Ba2TiSnO6 (Fm-3m) was studied in r2SCAN meta-GGA, where its barium electric field gradient (Vzz) equals 0.00 ×10²¹ V/m², its titanium electric field gradient (Vzz) equals 0.00 ×10²¹ V/m², its tin electric field gradient (Vzz) equals 0.00 ×10²¹ V/m², its oxygen electric field gradient (Vzz) equals 6.96 ×10²¹ V/m², its EFG asymmetry parameter η at the O site equals 0.00 and its absolute value of eQV_zz/h at the oxygen nucleus equals 4.31 MHz.
Within r2SCAN meta-GGA, La3Cu4P4 (Immm) is found to have a Re εr at 633 nm wavelength of 7.9 and an imaginary dielectric function ε2(633 nm) of 17.